Computed values

According to r²SCAN+rVV10, a free-standing (101) slab of polar orthorhombic (Pca21) ZrO₂ with 8 cation layers (polar c axis, 1 O adsorbed as peroxide per 37 Å² cell on each surface) (remark: not checked against measurements; includes the effect of the field from its faces' net charge; the bare film is only metastable; it may have no barrier to the lower form; only metastable) has an energy change from the bare film (per O added as a peroxide, taking up O2, negative if favorable) of -0.061 eV.